We ran ωB97M-V/SMD//B3LYP-D4 on NH₃-mediated hydrolytic B-O cleavage of B(OH)₂-OSi(OH)₃ (a cluster representing borosilicate glass) in water (1 M etchant, 3 more waters treated explicitly, associative channel) (remark: this method missed its lab check; the change with temperature is unreliable) and found that its Gibbs free energy of activation ΔG‡ at 80 °C for the greatest climb from the reactants or any previously reached minimum is 52.3 kJ/mol and its log10(k_Eyring/s⁻¹) per bond at 80 °C with 1 mol/L etchant is 5.1.